Pca2₁ ZrO2 with 6.25% Al on cation sites, compensated by vacancies on 1.56% of O sites, (001) thin film, in-plane biaxial strain -2%, one Zr30Al2O63 quasirandom supercell, homogeneous ferroelectric switching with the path passing through the tetragonal polymorph; HSE06 on r2SCAN+rVV10 geometries (remark: not checked against measurements); ΔEsw (switching barrier): 45.8 meV per formula unit
orthorhombic Pca2₁ ZrO2 with Si on 6.25% of cation sites, the dopants ordered in consecutive neighbouring cation planes perpendicular to the polar phase's b axis, Zr30Si2O64 cell relaxed to zero stress, P reversal in 32 f.u., lowest-energy path obtained with no constraints imposed; r²SCAN (remark: not checked against measurements); ΔEsw (switching barrier): 50.7 meV per formula unit
Pca2₁ HfO2, coherent (nucleation-free) switching via the tetragonal phase, (101) film, +1% biaxial strain; PBEsol (remark: not checked against measurements); ΔEsw (switching barrier): 73.8 meV per formula unit; switched charge density along c divided by two (Ps): 52.1 μC/cm²
nonstoichiometric wurtzite-type ZnO in which 2.08% of the oxygen positions are left empty and uncompensated, no applied stress, Zn48O47 supercell, polarization reversed uniformly by way of the layered hexagonal phase; r²SCAN (remark: not checked against measurements); ΔEsw (switching barrier): 121.1 meV per formula unit; energy difference between the reversed and initial states at fixed dopant positions: 0.0 meV per formula unit; switched charge density along c divided by two (Ps): 85.5 μC/cm²
wurtzite-type GaN with lanthanum substituted on 8.33% of the cation sites, (0001) epitaxial film, biaxial strain of +3%, alloy modelled by one Ga44La4N48 SQS, spatially uniform P reversal passing through hexagonal BN-like layers; r2SCAN+rVV10 (remark: not checked against measurements); ΔEsw (switching barrier): 392.1 meV per formula unit; energy difference between the reversed and initial states at fixed dopant positions: 1.4 meV per formula unit; switched charge density along c divided by two (Ps): 115.3 μC/cm²
polar orthorhombic (Pca21) Hf0.5Zr0.5O2 with Nb on 12.5% of the cation sites and N on 6.25% of the anion sites, 0 GPa, one Hf14Zr14Nb4O60N4 quasirandom supercell, lowest of the unconstrained ferroelectric switching paths found, 32 formula units; PBEsol (remark: not checked against measurements); ΔEsw (switching barrier): 50.6 meV per formula unit
Y–Gd co-doped polar o-phase Hf0.5Zr0.5O2 (Pca2_1) with Y on 6.25% and Gd on 6.25% of cation sites, compensated by vacancies on 3.12% of O sites, zero pressure, single Hf14Zr14Y2Gd2O62 SQS realization, uniform (no nucleation or domain walls) switching via Pbcm with through-plane O displacement past the cations; PBEsol (remark: not checked against measurements); ΔEsw (switching barrier): 163.9 meV per formula unit; energy difference between the reversed and initial states at fixed dopant positions: 21.2 meV per formula unit; switched charge density along c divided by two (Ps): 70.1 μC/cm²
wurtzite AlN with Gd on 8.33% of the cation sites, (0001) film at +2% biaxial strain, one quasi-random Al44Gd4N48 cell, uniform polarization reversal through the layered hexagonal structure; r²SCAN (remark: not checked against measurements); ΔEsw (switching barrier): 294.7 meV per formula unit; energy difference between the reversed and initial states at fixed dopant positions: 0.7 meV per formula unit
wurtzite-type AlN with indium substituted on 16.7% of the cation sites, (0001) thin film, -3% epitaxial strain, one Al40In8N48 SQS supercell, lowest unconstrained path found for ferroelectric switching of 48 f.u.; PBEsol (remark: not checked against measurements); ΔEsw (switching barrier): 109.1 meV per formula unit
polar orthorhombic (Pca21) HfO2 with Ti on 3.12% of the cation sites, no applied stress, Hf31TiO64 quasirandom supercell (one configuration), homogeneous reversal via polar-spacer layer interchange; HSE06 on r2SCAN+rVV10 geometries (remark: not checked against measurements; may be too low, as this method's own top may lie elsewhere); ΔEsw (switching barrier): 37.7 meV per formula unit
polar orthorhombic (Pca21) HfO2 with Sc on 12.5% of the cation sites and Ta on 12.5% of the cation sites, stress-free, one quasi-random Hf24Sc4Ta4O64 cell, uniform polarization reversal with the polar and spacer layers swapping roles; r2SCAN+rVV10 (remark: not checked against measurements); ΔEsw (switching barrier): 74.2 meV per formula unit; energy difference between the reversed and initial states at fixed dopant positions: 1.9 meV per formula unit; switched charge density along c divided by two (Ps): 54.7 μC/cm²
wurtzite-type AlN with erbium substituted on 25% of the cation sites, 0 GPa, one Al36Er12N48 quasirandom supercell, spatially uniform +P to −P switching through P6_3/mmc; PBEsol (remark: not checked against measurements); ΔEsw (switching barrier): 182.8 meV per formula unit; energy difference between the reversed and initial states at fixed dopant positions: 8.7 meV per formula unit; switched charge density along c divided by two (Ps): 112.6 μC/cm²
polar orthorhombic (Pca21) ZrO2 with Nb on 12.5% of the cation sites and N on 6.25% of the anion sites, zero pressure, single Zr28Nb4O60N4 SQS realization, uniform (no nucleation or domain walls) switching via Pbcm with through-plane O displacement past the cations; HSE06 on r2SCAN+rVV10 geometries (remark: not checked against measurements); ΔEsw (switching barrier): 139.6 meV per formula unit
Pca2₁ ZrO2 with 3.12% Sr on cation sites, compensated by vacancies on 1.56% of O sites, (111) thin film, +3% epitaxial strain, one Zr31SrO63 SQS supercell, lowest unconstrained path found for ferroelectric switching of 32 f.u.; LDA (remark: not checked against measurements); ΔEsw (switching barrier): 11.6 meV per formula unit
polar orthorhombic (Pca21) HfO2 with Sn on 3.12% of the cation sites and uncompensated vacancies on 3.12% of the O sites, stress-free, one quasi-random Hf31SnO62 cell, uniform polarization reversal through the tetragonal structure; PBEsol (remark: not checked against measurements); ΔEsw (switching barrier): 49.1 meV per formula unit; energy difference between the reversed and initial states at fixed dopant positions: 0.2 meV per formula unit; switched charge density along c divided by two (Ps): 50.3 μC/cm²
wurtzite AlN with Mg on 8.33% of the cation sites and Zr on 8.33% of the cation sites, stress-free, one quasi-random Al40Mg4Zr4N48 cell, lowest unconstrained path found for polarization reversal in 48 formula units; r2SCAN+rVV10 (remark: not checked against measurements); ΔEsw (switching barrier): 81.1 meV per formula unit
Pca2₁ HfO2 with 6.25% Al on cation sites, compensated by vacancies on 1.56% of O sites, (111) thin film, +2% epitaxial strain, one Hf30Al2O63 SQS supercell, lowest unconstrained path found for ferroelectric switching of 32 f.u.; HSE06 on r2SCAN+rVV10 geometries (remark: not checked against measurements); ΔEsw (switching barrier): 35.5 meV per formula unit
wurtzite-type Ga0.75Sc0.25N with indium substituted on 12.5% of the cation sites, 0 GPa, one Ga30Sc12In6N48 quasirandom supercell, lowest of the unconstrained ferroelectric switching paths found, 48 formula units; PBEsol (remark: not checked against measurements); ΔEsw (switching barrier): 85.8 meV per formula unit
polar orthorhombic (Pca21) Hf0.5Zr0.5O2 with Y on 6.25% of the cation sites, Ti on 3.12% of the cation sites and compensating vacancies on 1.56% of the O sites, stress-free, one quasi-random Zr15Hf14Y2TiO63 cell, uniform polarization reversal with oxygen crossing the cation planes, through Pbcm; PBEsol (remark: not checked against measurements); ΔEsw (switching barrier): 140.6 meV per formula unit; energy difference between the reversed and initial states at fixed dopant positions: 6.5 meV per formula unit; switched charge density along c divided by two (Ps): 67.3 μC/cm²
wurtzite-type AlN with indium substituted on 8.33% of the cation sites, (0001) epitaxial film, biaxial strain of -1%, alloy modelled by one Al44In4N48 SQS, spatially uniform P reversal passing through hexagonal BN-like layers; PBEsol (remark: not checked against measurements); ΔEsw (switching barrier): 516.1 meV per formula unit; energy difference between the reversed and initial states at fixed dopant positions: 0.0 meV per formula unit; switched charge density along c divided by two (Ps): 136.5 μC/cm²
wurtzite GaN with Mg on 25% of the cation sites and Hf on 25% of the cation sites, stress-free, one quasi-random Ga24Mg12Hf12N48 cell, lowest unconstrained path found for polarization reversal in 48 formula units; LDA (remark: not checked against measurements); ΔEsw (switching barrier): 67.1 meV per formula unit
polar orthorhombic (Pca21) ZrO2 with Ce on 18.8% of the cation sites, 0 GPa, one Zr26Ce6O64 quasirandom supercell, lowest of the unconstrained ferroelectric switching paths found, 32 formula units; PBEsol (remark: not checked against measurements); ΔEsw (switching barrier): 5.7 meV per formula unit
Pca2₁ Hf0.5Zr0.5O2 with 6.25% La on cation sites, compensated by vacancies on 1.56% of O sites, film orientation (001), biaxial strain +1%, one Hf15Zr15La2O63 SQS, switching path: uniform, via Pbcm, oxygen through the cation planes; PBEsol (remark: not checked against measurements); ΔEsw (switching barrier): 143.4 meV per formula unit; energy difference between the reversed and initial states at fixed dopant positions: 5.7 meV per formula unit; switched charge density along c divided by two (Ps): 66.9 μC/cm²
polar orthorhombic (Pca21) Hf0.5Zr0.5O2 with V on 12.5% of the cation sites and N on 6.25% of the anion sites, zero pressure, single Hf14Zr14V4O60N4 SQS realization, uniform (no nucleation or domain walls) switching via Pbcm with through-plane O displacement past the cations; PBEsol (remark: not checked against measurements); ΔEsw (switching barrier): 171.5 meV per formula unit; energy difference between the reversed and initial states at fixed dopant positions: 76.5 meV per formula unit; switched charge density along c divided by two (Ps): 79.4 μC/cm²